Computed values

formula; system; method; remark; electronic dielectric constant in the basal plane; extraordinary component of the high-frequency dielectric tensor, E ∥ c
Ca and Ti co-doped wurtzite Al0.67Sc0.33N (2.08% and 2.08% of cation sites, respectively); fully relaxed, single Al30Sc16TiCaN48 SQS; GGA-PBEsol; the same calculation in r2SCAN+rVV10 missed its lab check; 5.53; 5.86
wz-GaN with a cation-site Sc concentration of 8.33%; fully relaxed, single Ga44Sc4N48 SQS; HSE06; the same calculation in r2SCAN+rVV10 missed its lab check; 5.17; 5.31
Ca and Hf co-doped wurtzite AlN (8.33% and 8.33% of cation sites, respectively); (0001) film, -1% biaxial strain, one Al40Ca4Hf4N48 SQS; GGA-PBEsol; the same calculation in r2SCAN+rVV10 missed its lab check; 5.00; 5.28
Li and Si co-doped wurtzite GaN (8.33% and 16.7% of cation sites, respectively); fully relaxed, single Ga36Si8Li4N48 SQS; HSE06; the same calculation in r2SCAN+rVV10 missed its lab check; 4.86; 4.99
Zn and Hf co-doped wurtzite Al0.67Sc0.33N (4.17% and 4.17% of cation sites, respectively); fully relaxed, single Al28Sc16Hf2Zn2N48 SQS; LDA; the same calculation in r2SCAN+rVV10 missed its lab check; 5.59; 5.96
wz-GaN with a cation-site Er concentration of 4.17%; fully relaxed, single Ga46Er2N48 SQS; r²SCAN; the same calculation in r2SCAN+rVV10 missed its lab check; 5.47; 5.62
Ca and Ti co-doped wurtzite GaN (4.17% and 4.17% of cation sites, respectively); fully relaxed, single Ga44Ca2Ti2N48 SQS; HSE06; the same calculation in r2SCAN+rVV10 missed its lab check; 5.21; 5.37
wz-Al0.67Sc0.33N with a cation-site B concentration of 12.5%; fully relaxed, single Al26Sc16B6N48 SQS; LDA; the same calculation in r2SCAN+rVV10 missed its lab check; 5.67; 5.86
wurtzite AlN with Mg on 8.33% of the cation sites and Hf on 8.33% of the cation sites; (0001) film at -3% biaxial strain, one quasi-random Al40Mg4Hf4N48 cell; r2SCAN+rVV10; this method missed its lab check; 4.46; 4.74
wurtzite AlN with Sc on 50% of the cation sites, with the dopants filling whole columns along c; stress-free, Al24Sc24N48 cell; r²SCAN; the same calculation in r2SCAN+rVV10 missed its lab check; 5.32; 5.59
Li and B co-doped wurtzite ZnO (4.17% and 4.17% of cation sites, respectively); fully relaxed, single Zn44Li2B2O48 SQS; r²SCAN; the same calculation in r2SCAN+rVV10 missed its lab check; 4.17; 4.24
wz-GaN with a cation-site Sc concentration of 33.3%; (0001) film, 0% biaxial strain, one Ga32Sc16N48 SQS; GGA-PBEsol; the same calculation in r2SCAN+rVV10 missed its lab check; 6.23; 6.46
wz-GaN with a cation-site Sc concentration of 8.33%; (0001) film, +3% biaxial strain, one Ga44Sc4N48 SQS; LDA; the same calculation in r2SCAN+rVV10 missed its lab check; 6.05; 6.07
Mg and Ta co-doped wurtzite AlN (25% and 12.5% of cation sites, respectively); (0001) film, -1% biaxial strain, one Al30Mg12Ta6N48 SQS; r2SCAN+rVV10; this method missed its lab check; 4.74; 5.09
wz-Al0.75Sc0.25N with a cation-site La concentration of 8.33%; (0001) film, -2% biaxial strain, one Al32Sc12La4N48 SQS; r2SCAN+rVV10; this method missed its lab check; 5.28; 5.42
wz-GaN with a cation-site Y concentration of 33.3%; (0001) film, +3% biaxial strain, one Ga32Y16N48 SQS; r²SCAN; the same calculation in r2SCAN+rVV10 missed its lab check; 6.16; 6.11